When monoclinic O10V3W (Pm) is calculated with r2SCAN meta-GGA, the density ρ is 4.71 g/cm³, the E_hull (compound itself excluded from the hull) is 41 meV atom⁻¹, the E_coh per atom is 6.03 eV/atom and the electronic density of states at the Fermi level N(E_F) is 0.13 per eV per atom.